wurtzite AlN [P63mc], Hf on Al's site next to O on N's site, charge +1, spin 1/2, about C1 symmetry, nucleus: Al with 4 N at 1.88 to 1.90 Å, 5.28 Å from the atom with the most spin by DFT-HSE06 (remark: the isotropic part lacks core polarization) → isotropic ²⁷Al hyperfine coupling a 27.5 MHz, axial ²⁷Al hyperfine coupling b (A∥ = a + 2b) 1.47 MHz
rutile germania [P4_2/mnm, tetragonal], N incorporated on the O sublattice next to a H interstitial defect, charge +1, Cs symmetry, local vibrational mode: the highest of 3, mainly a stretch of O-H by DFT-r2SCAN → share of the mode's kinetic energy (on the defect's H) 0.94, share of the mode's kinetic energy (on an O 0.99 Å from the defect's H) 0.06, angle of the motion from the c axis (for the defect's H) 90 degrees
α-cristobalite SiO2(101) slab with single (Q3) silanols at a coverage of 4.9 nm⁻², Co atom (in a molecule with no bond to the surface; bonded to 5 C and Co; one of 2 alike) of intact adsorbed dicobalt hexacarbonyl tert-butylacetylene, at a coverage of 0.61/nm² by HSE06 ΔSCF on r2SCAN+rVV10 geometries (remark: its lab check passed, but had no case like this; its calibration, in a metal, may not carry over; less sure for a transition metal in a compound) → core-level Co 2p3/2 binding energy (from the vacuum level of the adsorbate-free surface, calibrated to one measured line) 786.32 eV
AlSb [F-43m], C on Sb's site at the Al core of the 30° Shockley partial, Burgers vector 1/6⟨112⟩, line along ⟨110⟩, glide plane (111), core structure: glide set, with its core atoms paired along the line, one defect per 17.5 Å of line by HSE06 on r2SCAN geometries (remark: not checked against measurements) → most stable charge state (at the core, Fermi level at mid-gap) -1 e, most stable charge state (in the bulk, Fermi level at mid-gap) -1 e
dissociation of adsorbed C6H6 into adsorbed cyclo[CCHCHCHCHCH] and adsorbed H on Pt(111) by optB88-vdW//rev-vdW-DF2 (remark: the same calculation in rev-vdW-DF2 missed its lab check) → activation barrier from the adsorbed reactant 1.64 eV, energy of the transition state relative to the gas-phase reactant -0.19 eV
TS for inward diffusion of N at Al-terminated Al3Ta(110), N coverage 4.3 nm⁻² (3 per cell), least strongly bound atom between its lowest-energy surface and subsurface (depth ≤ 2.15 Å) sites, others stay on the surface by rev-vdW-DF2 → vibrational frequency of N in the fixed host (lower of two modes across the path) 418 cm⁻¹, vibrational frequency of N in the fixed host (higher of two modes across the path) 621 cm⁻¹
clean In0.5Ga0.5As(110), surface Ga atom (bonded to 3 As, and to O of the adsorbate; 0.6 Å below the adsorbate-free surface's top heavy atom) beside intact adsorbed H2O2, at a coverage of 0.69/nm² by r2SCAN ΔSCF on r2SCAN+rVV10 geometries (remark: its lab check passed, but had no case like this; the alloy is an ordered stand-in; its calibration, in a metal, may not carry over; at best metastable, as a reacted form is lower) → core-level Ga 2p3/2 binding energy (from the vacuum level of the adsorbate-free surface, calibrated to one measured line) 1121.94 eV
intermediate in the gas-phase ligand metathesis YCl3 + AlI3 → YCl2I + AlClI2, singlet state, after bond formation but before bond cleavage by r2SCAN-D4//ωB97X-D3(BJ) (remark: not checked against measurements) → enthalpy at 298 K relative to the separated reactants -150.0 kJ/mol
ordered Hf0.5Zr0.5O2 [Pc, monoclinic], C incorporated on the O sublattice next to C incorporated on the O sublattice, polar orthorhombic phase, Hf and Zr in alternate (001) planes, charge +1, spin 1/2, on the O site with 2 Hf and 2 Zr at a mean 2.19 Å and the O site with 2 Hf and 2 Zr at a mean 2.19 Å, about C1 symmetry, nucleus: Zr with 5 O at 2.04 to 2.25 Å and 2 C at 2.24 to 2.27 Å, 2.24 Å from the atom with the most spin by PBEsol on HSE06 geometries (remark: hardly checked against measurements for such a metal; this charge is never the stable one; the orbital term is left out, and may be large; the isotropic part lacks core polarization) → axial ⁹¹Zr hyperfine coupling b (A∥ = a + 2b) -9.21 MHz
Mn diffusion along the (10-12)[1-210] symmetric tilt grain boundary in hcp Ru by RPBE (remark: the same calculation in r2SCAN missed its lab check) → migration barrier of the pair of substitutional Mn and a vacancy on Ru sites (along [1-210]) 2.22 eV, migration barrier of the pair of substitutional Mn and a vacancy on Ru sites (along [10-1-1]) 2.51 eV, migration barrier of the Mn interstitial or interstitialcy (along [1-210]) 0.67 eV
clean Ir(111), surface Ir atom (bonded to 9 Ir, and to C of the adsorbate; level with the adsorbate-free surface's top heavy atom) beside the adsorbed product of the step C5H5* → C5H4* + H* (earlier: Cp is adsorbed alone), at a coverage of 0.98/nm² by r2SCAN ΔSCF on r2SCAN+rVV10 geometries (remark: its lab check passed, but had no case like this; the product may have lower forms) → core-level Ir 4f7/2 binding energy (from the Fermi level, calibrated to one measured line) 60.62 eV, core-level Ir 4f7/2 binding-energy shift (relative to the substrate's own line) -0.19 eV, initial-state part of the Ir 4f7/2 shift (relative to the substrate's own line) -0.32 eV, final-state (screening) part of the Ir 4f7/2 shift (relative to the substrate's own line) 0.13 eV
β-Ga2O3 (C2/m) containing P_Ga defects at 6.3×10²⁰ cm⁻³ (1.67% of all Ga sites), dopants neutral and periodically repeated, 4-fold coordinated by O, cell held at the undoped r2SCAN lattice, Wyckoff site symmetry m by DFT-r2SCAN (remark: the same calculation in HSE06 missed its lab check) → change from spin-orbit coupling in the optical effective mass (undoped host with as many electrons in rigid bands) 0.0 %